Computed values

| Formula | Space group | System | Functional | Result | observed |
|---|---|---|---|---|---|
| Be3HgO4 | I-42m, #121 | - | MACE-MPA-0 (machine-learned potential) | E_f -1.99 eV atom⁻¹ | - |
| GaAlN2 | R-3m, #166 | at 6 GPa | DFT (PBEsol) | calculated minimum direct band gap 2.983 eV | - |
| Ga2AlN3 | R3 | +2.4% biaxial strain in the (0001) plane | PET-OMat-S (machine-learned potential) | elastic strain energy 16.47 meV atom⁻¹; average in-plane normal stress (+ tensile, − compressive) 9.190 GPa | - |
| CdS | P-6m2, #187 | - | optB88-vdW | energy difference ΔE with respect to the wurtzite phase 261.1 meV atom⁻¹ | - |
| Mg3Cd3S4Se2 | Cm, #8 | - | DFT (PBEsol) | calculated band gap 0.51 eV | - |
| TiTaCSn | P3m1, #156 | - | SevenNet-l3i5 (machine-learned potential) | atomic volume 18.5 Å³/atom | - |
| SnPbO2 | P4mm | -4.5% biaxial strain in the (001) plane | hybrid DFT (HSE06) | calculated minimum direct band gap 2.434 eV | - |
| spinel Ni2GeO4 | - | +1.5% biaxial strain in the (001) plane, other dimensions held | DFT-LDA | largest atomic spin magnetic moment 1.530 Bohr magnetons | unstrained Ni2GeO4 (cubic, Fd-3m): ordered moment = 2.2 μB (for Ni, 4.2 K) |